Calculated properties

As on a Si site at the Si-terminated CoSi$_{2}$(111)/N-terminated wurtzite AlN(000-1) coincidence interface (one impurity atom per 1.10 nm², near-coincidence match of 9:13 surface cells, in-plane rotation 13.9°, misfit accommodated by straining AlN 0.7% and 0.7%) was studied in r2SCAN meta-GGA (remark: not checked against measurements; an idealized interface, with no sites tried inside the AlN), where its energy change on moving the solute from a substitutional site in bulk CoSi$_{2}$ to the most stable segregation site equals -0.51 eV.